Q: What does r²SCAN give for AgAlSTe in I212121?
A: The calculated VBM–CBM gap is 1.5 eV.

Task: estimate the r²SCAN result for AlMn2 in I4/mmm, No. 139 (biaxial ε∥ = -0.5%, (110) plane).
Answer: calculated VBM–CBM gap 0.0 eV